Calculated properties

interstitial fluorine in low-density amorphous InGaZnO4 (5.24 g/cm³), at a site where it rests at charge -1 as a fluoride ion, with F bonded to Zn at 2.04 Å, In at 2.20 Å, Fermi level at the conduction band minimum, against ½F2 / HSE06 (relaxed in HSE06) (remark: a learned potential made the glass; not checked against measurements; one site in one model) / defect formation energy, q = -1: -3.23 eV
CHCHCHC on W(110) / optB88-vdW//rev-vdW-DF2 (remark: the same calculation in rev-vdW-DF2 missed its lab check) / formation energy ΔEf with respect to gaseous CH4 and H2: 2.40 eV